DFT results

PET-OMat-S (machine-learned potential) predicts that cubic CdAuSb (F-43m) (-1.2% uniaxial strain along [001]) has an energy relative to the unstrained cell of 0.120 meV/atom and a uniaxial stress, positive in tension of -0.140 GPa. DFT-PBEsol predicts that beta-Si3N4 (P63/m) (+3% uniaxial strain along [0001]) (remark: doubtful) has an energy relative to the unstrained cell of 13.56 meV/atom. DFT-r2SCAN gives half-Heusler SnPtTi (-1.5% biaxial strain in the (001) plane) an energy relative to the unstrained cell of 6.386 meV/atom and a mean in-plane stress, positive in tension of -3.205 GPa. DFT-r2SCAN predicts that TiNiAl2 (I4/mmm) (+1.5% uniaxial strain along [001]) (remark: doubtful) has an energy relative to the unstrained cell of -0.293 meV/atom and a uniaxial stress, positive in tension of -0.625 GPa. DFT-PBEsol gives monoclinic Zn3CdS3Se (Pm) (+1% biaxial strain in the (001) plane) an energy relative to the unstrained cell of 1.335 meV/atom and a mean in-plane stress, positive in tension of 1.136 GPa. SevenNet-l3i5 (machine-learned potential) predicts that rhombohedral AuNaC2N2 (R-3) (-0.5% biaxial strain in the (0001) plane) has an energy relative to the unstrained cell of 0.070 meV/atom and a mean in-plane stress, positive in tension of -0.122 GPa. GFN1-xTB (tight binding) gives trigonal ordered WS0.75Se1.25 (P3m1) (-1% biaxial strain in the (0001) plane) an energy relative to the unstrained cell of 2.490 meV/atom and a mean in-plane stress, positive in tension of -2.245 GPa. PET-OMat-S (machine-learned potential) gives zincblende CdS (+0.75% biaxial strain in the (110) plane) an energy relative to the unstrained cell of 0.802 meV/atom and a mean in-plane stress, positive in tension of 0.649 GPa. PET-OMAD-S+D3(BJ) (machine-learned potential) predicts that trigonal InAgPCl (P3m1) (+1.5% biaxial strain in the (10-10) plane) has an energy relative to the unstrained cell of 2.590 meV/atom and a mean in-plane stress, positive in tension of 1.148 GPa. DFT-PBEsol gives YGa3O6 (R3) (-1% biaxial strain in the (0001) plane) (remark: doubtful: it includes the strain energy of another functional's geometry) an energy relative to the unstrained cell of -2.713 meV/atom. SevenNet-l3i5 (machine-learned potential) predicts that Sn2Si3Ge5 (R3m) (-4.5% uniaxial strain along [1-100], other dimensions held) has an energy relative to the unstrained cell of 17.36 meV/atom and a uniaxial stress, positive in tension of -5.095 GPa. PET-OMAD-S (machine-learned potential) predicts that trigonal TiZrHfN3 (P3m1) (-3% biaxial strain in the (0001) plane) has an energy relative to the unstrained cell of 24.78 meV/atom and a mean in-plane stress, positive in tension of -12.90 GPa. PET-OMAD-S (machine-learned potential) predicts that rhombohedral Ta2VTi2C5 (R-3m) (+1.5% biaxial strain in the (0001) plane) has an energy relative to the unstrained cell of 7.004 meV/atom and a mean in-plane stress, positive in tension of 7.277 GPa. PET-OMAD-S (machine-learned potential) predicts that cubic HgGa (P213) (-1% uniaxial strain along [001]) has an energy relative to the unstrained cell of -4.164 meV/atom and a uniaxial stress, positive in tension of 1.392 GPa. DFT-PBEsol predicts that MgZnSe2 (P4/mmm) (+6.75% shear strain between [110] and [001]) has an energy relative to the unstrained cell of 11.23 meV/atom and a shear stress of 2.653 GPa. PET-OMat-S (machine-learned potential) gives Ti4Nb4C5 (Cm) (+3.6% biaxial strain in the (001) plane) an energy relative to the unstrained cell of 37.33 meV/atom and a mean in-plane stress, positive in tension of 11.94 GPa.